Calculated properties

Q: What does r²SCAN give for orthorhombic CaCdAsBr [#25] (at a pressure of 1 GPa)?
A: The calculated band-gap energy is 1.45 eV.

Q: What does PBEsol give for rhombohedral ScTaPd2Pb2 [#160]?
A: The calculated band-gap energy is 0.41 eV.

Q: What does HSE06@PBE give for tetragonal In2BAlN4 [#82]?
A: The calculated band-gap energy is 2.50 eV.

Task: estimate the r²SCAN0 result for In6P3As2Sb [P-4m2] (+4.5% shear strain between [100] and [001]).
Answer: calculated band-gap energy 1.44 eV

Task: estimate the HSE06+D3(BJ) result for a free-standing 2D crystal of Bi2Sb2SeTe5 (uniaxial ε = +0.75% along the shortest lattice translation).
Answer: calculated band-gap energy 1.01 eV

Q: What does PBE give for orthorhombic Ca2Ni3O5 [#71]?
A: The calculated band-gap energy is 0.00 eV.

Task: estimate the optB88-vdW result for monoclinic Y2GeSiO7 [#12] (ε_[100] = -2%, uniaxial).
Answer: calculated band-gap energy 4.48 eV

Q: What does WC give for trigonal SnSiO4 [#150]?
A: The calculated band-gap energy is 2.35 eV.